Calculations on the gas-phase dissociative ionization e⁻ + WCl5(OiPr) → WCl5⁺ + OiPr + 2 e⁻ with r2SCAN-D4//ωB97X-D3(BJ) (remark: not checked against measurements) yield a thermochemical threshold energy at 0 K of 11.42 eV.
Calculations on an interstitial O2 molecule in amorphous InGaZnO4 of low density (5.53 g/cm³) (at a site beside a void where it rests at charge 0 as a triplet O2 molecule, with O bonded to no metal, and O bonded to no metal) with r2SCAN meta-GGA (remark: a learned potential made the glass; not checked against measurements, and a related check on crystals missed; one site in one model; in a larger cell the conduction band may take its electrons; includes a lasting rearrangement of the glass) yield a transition level below conduction band (0/-2) of -0.09 eV.
With RPBE, we obtain for pseudomorphic Au/Os(0001) (remark: the same calculation in r2SCAN+rVV10 missed its lab check on wetting) an energy per atom to add monolayer 1 from the unstrained bulk metal (negative if it wets) of -0.40 eV, an energy per atom to add monolayer 2 from the unstrained bulk metal of 0.00 eV, an energy per atom to add monolayer 3 from the unstrained bulk metal of 0.06 eV, a change in surface energy from the first monolayer, against the bulk metal of -0.98 J/m², a binding energy per atom of the first monolayer against free atoms (positive if bound) of 2.86 eV and an energy per atom to bury the first monolayer under the substrate's top layer of 1.76 eV.
With HSE06 ΔSCF on r2SCAN geometries, we obtain for O_i-F_i in diamond-cubic germanium (at the measured lattice, charge -1, atom: O with 2 Ge at 1.79 to 1.80 Å, part of the defect) (remark: such values missed their lab check; one k-point can split like atoms by about 0.3 eV) a core-level O 1s binding-energy shift (relative to interstitial O at charge 0) of -0.34 eV.
With r2SCAN+rVV10, we obtain for the reaction B-C + NH3 → B-NH2 + H-C of one molecule with one B-C bond in amorphous Si28B24N54C8H10 cell representing SiBCN with 8 at.% H (at one 1.64 Å bond picked for a low transition state and for a low product, with the attacked B bonded to 1 N and 2 C, and the leaving C to 2 B and 2 Si at angles of 91°, 117° and 121° to the bond) (remark: the glass is a bond-switching model; this glass's gap and easiest reactions may be those of defects) a zero-point correction to the energy of the molecule beside the bond before it reacts (relative to the free gas and the empty glass) of 0.18 eV, a zero-point correction to the transition-state energy (relative to the free gas and the empty glass) of 0.05 eV and a zero-point correction to the reaction energy (from the free gas and the empty glass) of 0.15 eV.
With RPBE ΔSCF on r2SCAN+rVV10 geometries, we obtain for an F atom (bonded to W, and to Ti of the surface; F-W 2.15 Å, F-surface Ti 1.94 Å) of intact adsorbed WF6 on bare C54-phase TiSi2(001) (coverage 0.64 per nm²) (remark: not checked against measurements; the thin slab distorts; the surface is metastable, as it has a lower form; at best metastable, as a reacted form is lower) a core-level F 1s binding-energy shift (relative to F bonded to W in gaseous WF6, after adding the adsorbate-free surface's work function) of -4.97 eV.
With DD-PBE0 on HSE06 geometries, we obtain for N_Si-Ge_Si in silicon-I (charge 0, spin 1/2, about C3v symmetry, nucleus: Si with 4 Si at 2.35 Å, 3.77 Å from the atom with the most spin, mean of 3 alike) (remark: sensitive to the k-mesh; the isotropic part lacks core polarization) an isotropic ²⁹Si hyperfine coupling a of -27.6 MHz and an axial ²⁹Si hyperfine coupling b (A∥ = a + 2b) of -3.71 MHz.
Calculations on SiCl4 adsorbed on chlorinated α-Al2O3(0001), with 5.1 terminal Cl and 5.1 bridging OH per nm² (coverage 0.73 per nm², intact) with ωB97M-V//r2SCAN+rVV10 (remark: not checked against measurements) yield an adsorption energy (negative if bound) of -0.26 eV.
Calculations on wurtzite AlN with 8.33% La on the cation sublattice, the La atoms filling neighboring basal planes in turn (stress-free, Al44La4N48 cell, single domain) with DFT (PBEsol) (remark: the same calculation in r2SCAN+rVV10 missed its lab check) yield a piezoelectric constant d33 of 8.0 pm/V, a piezoelectric constant d31 of -3.3 pm/V, a piezoelectric constant d15 of -6.5 pm/V and a piezoelectric constant d33,f of a clamped film (along c) of 5.63 pm/V.
Calculations on the reaction Co(PF2)* → Co* + PF2* on Al/Co-terminated CoAl(110) with optB88-vdW//rev-vdW-DF2 (remark: this method puts whole depositions too far uphill; the program warned about an electronic state) yield a reaction energy (each species adsorbed separately) of -0.57 eV.
Calculations on the reaction O-H* + HfCp(NMe2)3 → O-Hf(NMe2)3* + CpH (first ligand exchange) on α-cristobalite SiO2(101) with 4.9 single silanols per nm² (1.63 nm² cell) with ωB97M-V//r2SCAN+rVV10 (remark: r2SCAN+rVV10 missed its lab check on barriers; a higher saddle may lie on the way) yield an activation barrier (from the adsorbed state) of 1.08 eV and a transition-state energy (relative to the separated reactants) of -0.02 eV.
With PBE0-D3(BJ), we obtain for the gas-phase reaction TiH(OtBu)3 → Ti(OtBu)2 + tBuOH (remark: not checked against measurements) a reaction enthalpy at 298 K of 270.4 kJ/mol and a reaction entropy at 298 K and 1 bar of 217 J/(mol K).
With harmonic transition-state theory on rev-vdW-DF2, we obtain for SiF2N(CH3)2(a) → SiFN(CH3)2(a) + F(a) on the Si-terminated (111) face of CoSi2 (remark: this method missed its lab check on barriers) a log10 of the forward rate constant in s⁻¹ (200 °C) of 3.5, a log10 of the forward rate constant in s⁻¹ (300 °C) of 5.2, a log10 of the forward rate constant in s⁻¹ (400 °C) of 6.4 and a log10 of the backward rate constant in s⁻¹ (300 °C, per site at unit coverages) of 11.4.
Calculations on the band of the S-H stretch of SH bonded to Zn (mixed with the S-H stretch of SH2 bonded to Zn; the higher in wavenumber of 2 such; one mode per cell) on zinc-blende ZnS(110) slab bearing two intact H2S, one SH and one H for every three surface Zn atoms (1.2 nm² cell) with DFT (PBEsol) (remark: not checked against measurements) yield an infrared intensity (per cell, field normal to the surface) of 0.0 km/mol.
With optB88-vdW//rev-vdW-DF2, we obtain for cleavage of CHCHCHC(C)CH* into CHCHCH* and CHCC* on δ-Ni2Si(100) terminated by Ni (axis convention b < a < c) (remark: not checked against measurements) a reaction energy (each species adsorbed separately) of 0.52 eV.
Calculations on gaseous InF2(CO) (name: carbonyldifluoroindium) with ωB97M-V//ωB97X-D3(BJ) (remark: not checked against measurements) yield an adiabatic electron affinity (the anion is in loosely held pieces) of 3.11 eV.